First-principles data

## polar Pca2₁ phase of HfO2 with 3.12 cat.% Sr and compensating vacancies on 1.56% of O sites, (111) film, equibiaxial strain -2%, one SQS realization, cell contents Hf31SrO63
PBEsol results
remark: not checked against measurements
mean static permittivity (at fixed strain): 21.4
static permittivity normal to the film (at fixed strain): 23.2
mean optical permittivity: 5.10
static permittivity along the long axis a (at fixed strain): 19.1
static permittivity along b (at fixed strain): 22.6
static permittivity along the polar axis c (at fixed strain): 22.5

## m-phase ZrO2 (P21/c) containing aluminum at 6.25% and vanadium at 6.25% of all cations, zero external stress, random alloy modelled by one Zr28Al2V2O64 SQS
LDA results
mean static permittivity (at fixed strain): 22.4
lowest principal static permittivity (at fixed strain): 16.8
middle principal static permittivity (at fixed strain): 24.7
highest principal static permittivity (at fixed strain): 25.6

## anatase-phase TiO2 in which 1 Al and 1 P replace Ti atoms in a cell of 8 formula units, most stable ordering identified (P1), optimized at zero stress, undistorted anatase axes labeled so that a ≤ b, single-domain state at 0 K and fixed strain
LDA results
remark: the same calculation in r2SCAN+rVV10 missed its lab check
mean static permittivity: 28.0
static permittivity along a: 29.7
static permittivity along b: 35.7
static permittivity along c: 18.6

## Sn-doped t-ZrO2 (P42/nmc) with 6.25% cation substitution and 3.12% of O sites vacant, the vacancies left uncompensated, zero external stress, random alloy modelled by one Zr30Sn2O62 SQS
LDA results
remark: the same calculation in r2SCAN+rVV10 missed its lab check
mean static permittivity (at fixed strain): 39.7
lowest principal static permittivity (at fixed strain): 21.5
middle principal static permittivity (at fixed strain): 45.3
highest principal static permittivity (at fixed strain): 52.3